{"formula": "gaseous CoCl2(NHMe2)", "case": "name: dichloro(dimethylamine)cobalt", "xc": "G0W0@ωB97X-D3(BJ)//ωB97X-D3(BJ)", "remark": "not checked against measurements", "binding energy of occupied level 1 (counted from the highest, with levels of like energy grouped) [eV]": 9.8, "binding energy of occupied level 2 (counted from the highest, with levels of like energy grouped) [eV]": 10.0, "binding energy of occupied level 3 (counted from the highest, with levels of like energy grouped) [eV]": 10.2, "binding energy of occupied level 4 (counted from the highest, with levels of like energy grouped) [eV]": 10.5, "binding energy of occupied level 5 (counted from the highest, with levels of like energy grouped) [eV]": 11.1, "binding energy of occupied level 6 (counted from the highest, with levels of like energy grouped) [eV]": 11.2}
{"formula": "gaseous TaF2", "case": "name: tantalum difluoride", "xc": "G0W0@ωB97X-D3(BJ)//ωB97X-D3(BJ)", "remark": "not checked against measurements; a ground state's spin is unsure", "binding energy of occupied level 1 (counted from the highest, with levels of like energy grouped) [eV]": 8.2, "binding energy of occupied level 2 (counted from the highest, with levels of like energy grouped) [eV]": 9.1, "binding energy of occupied level 3 (counted from the highest, with levels of like energy grouped) [eV]": 14.9, "binding energy of occupied level 4 (counted from the highest, with levels of like energy grouped) [eV]": 15.4, "binding energy of occupied level 5 (counted from the highest, with levels of like energy grouped) [eV]": 16.9, "binding energy of occupied level 6 (counted from the highest, with levels of like energy grouped) [eV]": 35.2}
{"formula": "gaseous BMe2(OSiH3)", "case": "name: dimethyl(siloxy)borane", "xc": "G0W0@ωB97X-D3(BJ)//ωB97X-D3(BJ)", "binding energy of occupied level 1 (counted from the highest, with levels of like energy grouped) [eV]": 10.8, "binding energy of occupied level 2 (counted from the highest, with levels of like energy grouped) [eV]": 12.0, "binding energy of occupied level 3 (counted from the highest, with levels of like energy grouped) [eV]": 12.5, "binding energy of occupied level 4 (counted from the highest, with levels of like energy grouped) [eV]": 13.3, "binding energy of occupied level 5 (counted from the highest, with levels of like energy grouped) [eV]": 13.7, "binding energy of occupied level 6 (counted from the highest, with levels of like energy grouped) [eV]": 13.8}
{"formula": "gaseous Ru(O2CH)", "case": "name: (formato)ruthenium", "xc": "G0W0@ωB97X-D3(BJ)//ωB97X-D3(BJ)", "remark": "not checked against measurements", "binding energy of occupied level 1 (counted from the highest, with levels of like energy grouped) [eV]": 8.0, "binding energy of occupied level 2 (counted from the highest, with levels of like energy grouped) [eV]": 8.5, "binding energy of occupied level 3 (counted from the highest, with levels of like energy grouped) [eV]": 9.5, "binding energy of occupied level 4 (counted from the highest, with levels of like energy grouped) [eV]": 9.9, "binding energy of occupied level 5 (counted from the highest, with levels of like energy grouped) [eV]": 10.6, "binding energy of occupied level 6 (counted from the highest, with levels of like energy grouped) [eV]": 11.1}
{"formula": "gaseous NF2Cl", "case": "name: chlorodifluoroamine", "xc": "G0W0@ωB97X-D3(BJ)//ωB97X-D3(BJ)", "binding energy of occupied level 1 (counted from the highest, with levels of like energy grouped) [eV]": 12.2, "binding energy of occupied level 2 (counted from the highest, with levels of like energy grouped) [eV]": 13.2, "binding energy of occupied level 3 (counted from the highest, with levels of like energy grouped) [eV]": 13.6, "binding energy of occupied level 4 (counted from the highest, with levels of like energy grouped) [eV]": 15.9, "binding energy of occupied level 5 (counted from the highest, with levels of like energy grouped) [eV]": 16.3, "binding energy of occupied level 6 (counted from the highest, with levels of like energy grouped) [eV]": 16.7}
{"formula": "gaseous InO", "case": "name: indium monoxide", "xc": "G0W0@ωB97X-D3(BJ)//ωB97X-D3(BJ)", "remark": "not checked against measurements", "binding energy of occupied level 1 (counted from the highest, with levels of like energy grouped) [eV]": 9.1, "binding energy of occupied level 2 (counted from the highest, with levels of like energy grouped) [eV]": 9.5, "binding energy of occupied level 3 (counted from the highest, with levels of like energy grouped) [eV]": 10.1, "binding energy of occupied level 4 (counted from the highest, with levels of like energy grouped) [eV]": 11.0, "binding energy of occupied level 5 (counted from the highest, with levels of like energy grouped) [eV]": 12.6, "binding energy of occupied level 6 (counted from the highest, with levels of like energy grouped) [eV]": 12.9}
{"formula": "gaseous InF(OH)2", "case": "name: fluorodihydroxoindium", "xc": "G0W0@ωB97X-D3(BJ)//ωB97X-D3(BJ)", "binding energy of occupied level 1 (counted from the highest, with levels of like energy grouped) [eV]": 11.9}
{"formula": "gaseous Hf(OMe)4", "case": "name: tetramethoxohafnium", "xc": "G0W0@ωB97X-D3(BJ)//ωB97X-D3(BJ)", "remark": "not checked against measurements", "binding energy of occupied level 1 (counted from the highest, with levels of like energy grouped) [eV]": 10.0, "binding energy of occupied level 2 (counted from the highest, with levels of like energy grouped) [eV]": 10.6, "binding energy of occupied level 3 (counted from the highest, with levels of like energy grouped) [eV]": 11.2, "binding energy of occupied level 4 (counted from the highest, with levels of like energy grouped) [eV]": 15.1, "binding energy of occupied level 5 (counted from the highest, with levels of like energy grouped) [eV]": 15.2, "binding energy of occupied level 6 (counted from the highest, with levels of like energy grouped) [eV]": 15.4}
{"formula": "gaseous IrOBr", "case": "name: bromooxoiridium", "xc": "G0W0@ωB97X-D3(BJ)//ωB97X-D3(BJ)", "remark": "not checked against measurements", "binding energy of occupied level 1 (counted from the highest, with levels of like energy grouped) [eV]": 9.7, "binding energy of occupied level 2 (counted from the highest, with levels of like energy grouped) [eV]": 10.4, "binding energy of occupied level 3 (counted from the highest, with levels of like energy grouped) [eV]": 12.1, "binding energy of occupied level 4 (counted from the highest, with levels of like energy grouped) [eV]": 12.9, "binding energy of occupied level 5 (counted from the highest, with levels of like energy grouped) [eV]": 14.9, "binding energy of occupied level 6 (counted from the highest, with levels of like energy grouped) [eV]": 16.2}
{"formula": "gaseous GeCl2(NMe2)", "case": "name: dichloro(dimethylamido)germanium", "xc": "G0W0@ωB97X-D3(BJ)//ωB97X-D3(BJ)", "remark": "not checked against measurements", "binding energy of occupied level 1 (counted from the highest, with levels of like energy grouped) [eV]": 8.5, "binding energy of occupied level 2 (counted from the highest, with levels of like energy grouped) [eV]": 9.3, "binding energy of occupied level 3 (counted from the highest, with levels of like energy grouped) [eV]": 10.2, "binding energy of occupied level 4 (counted from the highest, with levels of like energy grouped) [eV]": 11.5, "binding energy of occupied level 5 (counted from the highest, with levels of like energy grouped) [eV]": 11.8, "binding energy of occupied level 6 (counted from the highest, with levels of like energy grouped) [eV]": 11.8}
{"formula": "gaseous SnH3Et", "case": "name: ethyltrihydridotin", "xc": "G0W0@ωB97X-D3(BJ)//ωB97X-D3(BJ)", "binding energy of occupied level 1 (counted from the highest, with levels of like energy grouped) [eV]": 10.3}
{"formula": "gaseous NiF(acac)", "case": "name: (acetylacetonato)fluoronickel", "xc": "G0W0@ωB97X-D3(BJ)//ωB97X-D3(BJ)", "remark": "not checked against measurements", "binding energy of occupied level 1 (counted from the highest, with levels of like energy grouped) [eV]": 9.4, "binding energy of occupied level 2 (counted from the highest, with levels of like energy grouped) [eV]": 10.0, "binding energy of occupied level 3 (counted from the highest, with levels of like energy grouped) [eV]": 10.7, "binding energy of occupied level 4 (counted from the highest, with levels of like energy grouped) [eV]": 10.8, "binding energy of occupied level 5 (counted from the highest, with levels of like energy grouped) [eV]": 11.1, "binding energy of occupied level 6 (counted from the highest, with levels of like energy grouped) [eV]": 11.2}
{"formula": "gaseous CuF", "case": "name: copper monofluoride", "xc": "G0W0@ωB97X-D3(BJ)//ωB97X-D3(BJ)", "remark": "not checked against measurements", "binding energy of occupied level 1 (counted from the highest, with levels of like energy grouped) [eV]": 10.2, "binding energy of occupied level 2 (counted from the highest, with levels of like energy grouped) [eV]": 10.7, "binding energy of occupied level 3 (counted from the highest, with levels of like energy grouped) [eV]": 11.4, "binding energy of occupied level 4 (counted from the highest, with levels of like energy grouped) [eV]": 12.8, "binding energy of occupied level 5 (counted from the highest, with levels of like energy grouped) [eV]": 13.4, "binding energy of occupied level 6 (counted from the highest, with levels of like energy grouped) [eV]": 33.1}
{"formula": "gaseous Mo(EtCp)2", "case": "name: bis(ethylcyclopentadienyl)molybdenum", "xc": "G0W0@ωB97X-D3(BJ)//ωB97X-D3(BJ)", "remark": "not checked against measurements", "binding energy of occupied level 1 (counted from the highest, with levels of like energy grouped) [eV]": 5.6, "binding energy of occupied level 2 (counted from the highest, with levels of like energy grouped) [eV]": 6.4, "binding energy of occupied level 3 (counted from the highest, with levels of like energy grouped) [eV]": 6.6, "binding energy of occupied level 4 (counted from the highest, with levels of like energy grouped) [eV]": 6.8, "binding energy of occupied level 5 (counted from the highest, with levels of like energy grouped) [eV]": 8.2, "binding energy of occupied level 6 (counted from the highest, with levels of like energy grouped) [eV]": 8.4}
{"formula": "gaseous SnF2Cl2", "case": "name: dichlorodifluorotin", "xc": "G0W0@ωB97X-D3(BJ)//ωB97X-D3(BJ)", "binding energy of occupied level 1 (counted from the highest, with levels of like energy grouped) [eV]": 13.1}
{"formula": "gaseous Ir(Me-amd)(CO)", "case": "name: carbonyl(N,N'-dimethylacetamidinato)iridium", "xc": "G0W0@ωB97X-D3(BJ)//ωB97X-D3(BJ)", "remark": "not checked against measurements", "binding energy of occupied level 1 (counted from the highest, with levels of like energy grouped) [eV]": 7.0, "binding energy of occupied level 2 (counted from the highest, with levels of like energy grouped) [eV]": 7.1, "binding energy of occupied level 3 (counted from the highest, with levels of like energy grouped) [eV]": 7.9, "binding energy of occupied level 4 (counted from the highest, with levels of like energy grouped) [eV]": 8.9, "binding energy of occupied level 5 (counted from the highest, with levels of like energy grouped) [eV]": 9.1, "binding energy of occupied level 6 (counted from the highest, with levels of like energy grouped) [eV]": 10.9}